DFT results

Bi2Sr3Se6 (space group R-3m) by rev-vdW-DF2 -> calculated band gap 0.62 eV